| compound | case | method | remark | vibrational frequency of Cl in the fixed host (lowest of three modes) [cm⁻¹] | vibrational frequency of Cl in the fixed host (middle of three modes) [cm⁻¹] | vibrational frequency of Cl in the fixed host (highest of three modes) [cm⁻¹] |
|---|---|---|---|---|---|---|
| subsurface interstitial Cl under the N-terminated ε-TaN(10-11) surface | energetically most favourable site 2.15–4.3 Å into the slab, at 1.2 Cl atoms per square nanometre | rev-vdW-DF2 | metastable, as a structure with a displaced host atom lies lower | 493 | 502 | 513 |